PBEsol run on Sr2CaNBi in P4/mmm (remark: doubtful: the cell and its end members may not have kept one structure) finished: formation energy referenced to the Pm-3m phases of Ca3NBi and Sr3NBi = 13.32 meV per atom